DFT results

Q: What does LDA give for Bi incorporated on the Hf sublattice in monoclinic HfMo2O8 (C2/c, no. 15) (sublattice concentration 1/4) (remark: doubtful: the moment doesn't fit the electron count, so bands are partly filled on this k-mesh)?
A: The total magnetic moment per cell is 0.870 Bohr magnetons and the highest spin magnetic moment among all atomic sites is 0.128 Bohr magnetons.